1. InGaZnO4 (amorphous, low density, 5.53 g/cm³), In atom (neighbours O at 2.10, 2.11, 2.12, 2.12 and 2.30 Å; nearest metal Zn at 2.93 Å), defect-free, quenched sample 7: HSE06 ΔSCF on r²SCAN geometries (remark: not checked against measurements; a learned potential made the glass) indium 3d core-level binding energy minus its mean value in the film without defects 0.33 eV